Simulation summary

With TASK on r²SCAN geometries, we obtain for ZnTe:Al (F-43m, N_Al = 2.8×10²⁰ cm⁻³, 1.56% of Zn sites) (periodic impurity array (q = 0), undoped r2SCAN+rVV10 latt. params., w/o SOC) (remark: the same calculation in HSE06 missed its lab check; the sampled k-points may miss some valleys) a shift of the absorption edge to higher energy in the dopant-free host with the same number of extra electrons in jellium of 0.426 eV, an electron optical effective mass (undoped host, same electron concentration, jellium background) of 0.250 m_e and an unscreened free-carrier plasma energy of the undoped crystal with as many electrons and a uniform neutralising background of 1.24 eV. Calculations on the reaction Si(CH3)(N(C(CH3)(NCH3))(CH3))* → SiN(C(CH3)(NCH3))(CH3)* + CH3* on Ni(111) with harmonic transition-state theory on RPBE//rev-vdW-DF2 yield a log₁₀ of the forward rate constant k_f (s⁻¹) at 200 °C of 3.0, a log₁₀ of the forward rate constant k_f (s⁻¹) at 300 °C of 4.8, a log₁₀ of the forward rate constant k_f (s⁻¹) at 400 °C of 6.0 and a 300 °C reverse rate constant per site at unit coverages, log10(k/s⁻¹) of 5.8.